crystal & case & functional & remark & indium-115 quadrupolar coupling C_Q [MHz] & η (EFG) \\
\hline
amorphous In-Zn-O with In:Zn = 2:1 & In atom (neighbours O at 2.16, 2.23, 2.23, 2.27 and 2.31 Å; H at 1.86 Å; nearest metal Zn at 3.19 Å; 1.86 Å from the defect) at an O vacancy holding two H (charge +2; as one H on metal and a hydroxyl; the missing O was bonded to 2 In and 2 Zn; nearest metals Zn at 2.2 Å, In at 2.2 Å, Zn at 2.3 Å, In at 2.6 Å and In at 2.9 Å) & HSE06 on r2SCAN geometries & such values missed their lab check, which had only other elements; a learned potential made the glass; includes a lasting rearrangement of the glass & -190 & 0.83 \\
In$_2$O$_3$ in the amorphous phase & In atom (bonded to 5 O; 3.20 Å from the defect) (the higher in coupling of 2 such) at interstitial H (charge -1; as H on metal; nearest metals In at 1.8 Å, In at 2.0 Å, In at 3.1 Å, In at 3.2 Å and In at 3.2 Å) & DFT-r2SCAN & such values missed their lab check, which had only other elements; a learned potential made the glass; usually not the lowest form at this charge & 121 & 0.73 \\
amorphous In-Ga-O with In:Ga = 1:1 & In atom (bonded to 5 O; 3.29 Å from the defect) at an O vacancy holding two H (charge +2; as one H on metal and a hydroxyl; the missing O was bonded to 3 Ga; nearest metals Ga at 1.9 Å, Ga at 2.0 Å, Ga at 2.4 Å, In at 3.3 Å and Ga at 3.3 Å) & DFT-r2SCAN & such values missed their lab check, which had only other elements; a learned potential made the glass & 218 & 0.58 \\
amorphous In-Ga-O with In:Ga = 3:1 & In atom (bonded to 6 O; 3.71 Å from the defect) at an O vacancy holding two H (charge +2; as one H on metal and a hydroxyl; the missing O was bonded to 2 In and 2 Ga; nearest metals Ga at 1.8 Å, In at 2.4 Å, Ga at 2.4 Å, In at 2.4 Å and Ga at 3.4 Å) & DFT-r2SCAN & such values missed their lab check, which had only other elements; a learned potential made the glass & -281 & 0.75 \\